First-principles data

wurtzite AlN (P63mc), Sc on Al's site next to Ti on Al's site, in its lowest form at each charge
functional: DD-r2SCAN
remark: not checked against measurements
lowest eigenvalue of the elastic dipole tensor in charge state 0 (positive for lattice expansion): 8.6 eV
intermediate principal elastic dipole component, charge 0 (sign convention: positive = expansive): 19.5 eV
largest principal value of the elastic dipole tensor in charge state 0 (positive for lattice expansion): 21.4 eV

hexagonal GaN, Fe_Ga–Cd_Ga center, minimum-energy configuration at every charge state
functional: r²SCAN
remark: not checked against measurements
lowest principal value of the elastic dipole tensor for q = -1, EF = E_VBM (positive = expansive): 10.7 eV
intermediate principal value of the force dipole tensor (elastic dipole, positive for dilation of the crystal) in the -1 charge state, EF at the valence band top: 10.8 eV
elastic dipole tensor, max. principal value (q = -1, EF at VBM, > 0 for expansion): 12.7 eV